First-principles data

| Compound | Symmetry | Case | Functional | Remark | Result |
|---|---|---|---|---|---|
| LaYAl2O6 | R32 | - | PBEsol | - | mean electron mass 1.24 electron masses |
| Ti3W3Al2C4 | P-3m1, no. 164 | (10-10) in-plane biaxial strain of -2.25% | PBE | - | density of states within about 0.4 eV of the Fermi level 0.341 states/eV per atom; energy relative to the unstrained cell 17.43 meV/atom; mean in-plane stress, positive in tension -10.44 GPa |
| AgCuAl2 | P4mm | +1.5% uniaxial strain along [100] | PBEsol | - | density of states within about 0.2 eV of the Fermi level 0.368 states/eV per atom; uniaxial stress, positive in tension 0.928 GPa |
| ordered Ta0.5Nb0.5C | R-3m, no. 166 | - | optB88-vdW | - | volume 11.4 Å³ per atom |
| 27R-SiC | - | uniaxially strained by -0.8% along [1-100] | PBEsol | - | mean transverse strain 0.123 % |
| Pr2AuO4 | I4/mmm, no. 139 | - | SCAN | - | density of states within about 0.2 eV of the Fermi level 0.173 states/eV per atom; spin polarisation near the Fermi level 68.07 %; largest spin moment on one atom 1.853 μB |
| CuFeSe2 | P-42m, no. 111 | biaxially strained by +3% in the (001) plane, cell otherwise fixed | PBEsol | - | density of states within about 0.4 eV of the Fermi level 0.411 states/eV per atom; largest spin moment on one atom 2.920 μB; energy relative to the unstrained cell 9.858 meV/atom; mean in-plane stress, positive in tension 2.626 GPa |
| LaMnPb2 | I4/mmm, no. 139 | - | PBEsol | not the ground state | net moment 0.98 μB per atom |
| BeBrCl | Ima2, no. 46 | uniaxially strained by +2% along [001] | GLLB-SC | - | mean electron mass 0.52 electron masses |
| ordered Hf0.25Ti0.75Si | P21/m, no. 11 | - | r²SCAN+rVV10 | - | density of states within about 0.4 eV of the Fermi level 0.358 states/eV per atom |
| TiCuPtAl | P4mm, no. 99 | - | LDA | - | density of states within about 0.2 eV of the Fermi level 0.730 states/eV per atom; mean Fermi velocity 3.476 10⁵ m/s |
| KLaCr2O6 | P4/mmm, no. 123 | at 2 GPa | LDA | - | net moment 0.40 μB per atom |
| CuAu-I ordered Ga0.5In0.5As | P-4m2, no. 115 | at 1.5 GPa | LDA | - | lowest optical phonon at the zone centre (negative if imaginary) 52.24 cm⁻¹ |
| ordered Sc0.25Al0.75N | Pm-3m, no. 221 | - | LDA | doubtful: it includes the strain energy of another functional's geometry | energy of formation -1.68 eV per atom |
| 4H-GeC | - | - | SCAN | - | volume 12.0 Å³ per atom |
| SrPbHfTiO6 | I-4, no. 82 | - | PBE | - | calculated smallest direct gap 2.728 eV |